Simulation summary

crystal & space group & system & method & remark & result \\
\hline
InGaZnO4 & P2/m, #10 & N-N pair (NO–NO), with its cations ordered, in its lowest form at each charge & DFT-HSE06 & the spin is unsure; the supercell may bias an open shell's anisotropy; its two charges lie on unlike sites or axes; a charge isn't stable at this strain; not checked against measurements & transition level above the valence band top at a hydrostatic volume change of +1.5% (+2/+1) 2.208 eV; transition level above the valence band top at +2% biaxial strain in the (001) plane (+2/+1) 2.280 eV \\
surface-chlorinated monoclinic HfO2(-111) (Cl coverage: 9.2 atoms/nm²) & - & reaction HfBr2* + 2 Cl* → Hf vacancy + HfCl2Br2(g) at a top Hf atom (originally bonded to 4 O and 3 Cl), 1.31 nm² cell & rev-vdW-DF2//r²SCAN+rVV10 & not checked against measurements; includes the strain of a crowded layer; may include a rearrangement of the surface & desorption energy of the etch product 1.14 eV \\
SiO2(101) (α-cristobalite, single SiOH: 4.9 nm⁻²) & - & C atom (in C12H31AlN3; bonded to 3 H and C; 1.6 Å above the adsorbate-free surface's top heavy atom; one of 3 alike) of reacted Al(NEt2)3 (turned into C12H31AlN3 (with H from the slab, on O)), coverage 0.61 per nm² & PBEsol ΔSCF on r²SCAN+rVV10 geometries & its lab check passed, but had no case like this; other products may be lower & core-level C 1s binding energy (from the vacuum level of the adsorbate-free surface, calibrated to one measured line) 290.02 eV \\
H-covered Si(001)-(2×1) whose reaction site has one C atom directly underneath & - & reaction H* + H* → H2(g) (recombinative desorption) at neighbouring atoms of two dimers in one row (Si-H and Si-H), 2.36 nm² cell & rev-vdW-DF2//r²SCAN+rVV10 & r2SCAN+rVV10 missed its lab check on barriers & activation barrier 2.47 eV; reverse barrier (from the adsorbed products) 0.27 eV \\
amorphous InGaZnO_x (In/Ga/Zn molar ratio 5/1/6) & - & In atom (bonded to 5 O at 2.09 to 2.36 Å), defect-free, quenched sample 3 & r²SCAN with semicore states & such values missed their lab check, which had only other elements; a learned potential made the glass & quadrupole coupling C_Q of ¹¹⁵In 234 MHz \\
Si(111) with one H on every top Si atom after H→Br exchange of 7.8 per nm² & - & reaction H(surface) + HBr(g) → Br(surface) + H2(g), 1.15 nm² cell & HSE06//r²SCAN+rVV10 & r2SCAN+rVV10 missed its lab check on metals & mean reaction energy (from zero up to this coverage) -0.57 eV; mean reaction energy (from 5.2 per nm² up to this coverage) -0.43 eV \\
the gas-phase dissociation AsHCl2⁺ → AsHCl + Cl⁺ & - & - & ωB97M-V//ωB97X-D3(BJ) & not checked against measurements & dissociation energy at 0 K 6.12 eV \\
an antiparallel bilayer of Bi2Se3 on InSe sliding from AbbA BaCbA to AbbA CbAcB stacking & - & sites lettered from the bottom, anions in capitals, strained to a common lattice & optB86b-vdW & not checked against measurements & lattice constant 4.083 Å; change in the electrostatic potential step (vacuum above minus below) -22.2 mV; switchable 2D polarization (half the magnitude of the change in the vertical dipole per area) 0.098 pC/m \\
the gas-phase reaction Ru(chd)(CO)2 + HOSiH2OSiH2OH → RuH(OSiH2OSiH2OH)(chd)(CO)2 & - & second reactant: a molecular model of a pair of neighbouring silanols; surface modeled: silica; chd: 1,3-cyclohexadiene & ωB97M-V//ωB97X-D3(BJ) & not checked against measurements; a proton relay through the neighboring OH wasn't searched, and can be far lower & activation enthalpy at 298 K (from separated reactants, singlet path) 61.4 kJ/mol \\
W(110) (clean surface) & - & reaction HfCp(OMe)3 → C8H13HfO3* + H* (by C-H scission; HfCp(OMe)3 = (cyclopentadienyl)trimethoxohafnium) at a full inhibitor layer of bis(dimethylamino)dimethylsilane (bound by SiMe2(NMe2)2 → SiC4H12N* + C2H6N*; 1.3 per nm²), 1.48 nm² cell, gas at 10 Pa & transition-state theory on rev-vdW-DF2//r²SCAN+rVV10 & not checked against measurements; assumes that the H is carried off; with estimated vibrations & log10 of the net rate per site in s⁻¹, ignoring competing reactions (150 °C) -15.7; log10 of the net rate per site in s⁻¹, ignoring competing reactions (250 °C) -14.2; log10 of the net rate per site in s⁻¹, ignoring competing reactions (350 °C) -13.1 \\
amorphous InGaZnO_x (In/Ga/Zn molar ratio 2/3/1) & - & O atom (bonded to 2 In and 1 Ga; 3.19 Å from the defect) at an O vacancy holding two H (charge +2; as one H on metal and a hydroxyl; the missing O was bonded to 1 In and 2 Ga; nearest metals Ga at 2.0 Å, In at 2.0 Å, Ga at 2.5 Å, Zn at 3.5 Å and Ga at 3.5 Å) & HSE06 on r²SCAN geometries & such values missed their lab check; a learned potential made the glass & quadrupole coupling C_Q of ¹⁷O 5.39 MHz \\
gaseous BiBr3⁺ & - & doublet, cation of: bismuth tribromide & ωB97X-D3(BJ) & - & harmonic wavenumber (mode 1 of 6 in ascending order) 65 cm-1; harmonic wavenumber (mode 2 of 6 in ascending order) 75 cm-1; harmonic wavenumber (mode 3 of 6 in ascending order) 144 cm-1; harmonic wavenumber (mode 4 of 6 in ascending order) 174 cm-1; harmonic wavenumber (mode 5 of 6 in ascending order) 245 cm-1; harmonic wavenumber (mode 6 of 6 in ascending order) 273 cm-1 \\